Calculated properties

Q: What does DFT-LDA give for the (010) surface plane of ordered PtGe0.5Si0.5 (space group P2_1/m, no. 11) (3.7 Å film)?
A: The vacuum work function is 5.04 eV.

Q: What does GGA-PBE give for the (11-20) surface of HfTiC2 (space group R-3m) (6.4 Å film) (remark: doubtful)?
A: The density of electronic states g(E) within roughly 0.2 eV on either side of the Fermi level is 0.191 states/eV per atom.

Task: estimate the HSE06@PBE result for CaCdF4 (space group Pmmn, no. 59).
Answer: calculated largest Eg near the Fermi energy 6.211 eV and calculated energy gap between occupied and unoccupied states 6.211 eV

Q: What does r²SCAN give for the (100) surface plane of Ti2V2CN (space group C2/m, no. 12) (10.2 Å film)?
A: The magnetic moment is 0.12 μ_B/atom.